First-principles data

- 4H-SiC in P6_3mc, #186, B–B defect pair (B_Si–B_C), 4H polytype, charge -1, Cs symmetry: DFT-r2SCAN d_avg(B–C) for the defect B nearest to C (3 C neighbors) 1.702 Å, d_avg(B–Si) for the defect B nearest to Si (3 Si neighbors) 1.930 Å, total spin moment m_spin 1 μB